First-principles data

| Formula | Symmetry | System | Functional | Remark | Surface formation energy [J/m²] |
|---|---|---|---|---|---|
| orthorhombic Ag₂GaSnSr(010) surface | Imm2 | 6.7 Å film | BLYP | doubtful: it includes the strain energy of another functional's geometry | 0.5 |
| triclinic FeNi₃Pd(100) surface | P1̄ | 8.2 Å film | HSE | doubtful: it includes the strain energy of another functional's geometry | 1.7 |
| monoclinic RhSnY₂(100) surface | P2₁/m | 11.6 Å film | vdW-DF3-opt1 | doubtful: it includes the strain energy of another functional's geometry | 1.2 |
| orthorhombic HfNbSi₆Ti(110) surface | Imm2 | 9.1 Å film | GGA-PBEsol | - | 1.7 |
| orthorhombic CoTa(010) surface | Cmcm | 4.1 Å film | r²SCAN | - | 3.0 |
| VCr7 | I4/mmm | (100) surface, 10.0 Å film | r²SCAN+rVV10 | - | 3.9 |
| Ca3Ag2Zn | P4/mmm | (101) surface, 13.8 Å film | rev-vdW-DF2 | doubtful: it includes the strain energy of another functional's geometry | 0.9 |
| monoclinic FFeO₃Te(001) surface | P2₁/c | 18.5 Å film | r²SCAN+rVV10 | not the ground state; doubtful: it includes the strain energy of another functional's geometry | 1.5 |